Simulation summary

- Co₃Hf₂NiSi₄ [P4̄m2, #115]: DFT (r2SCAN) volume 13.2 Å³/atom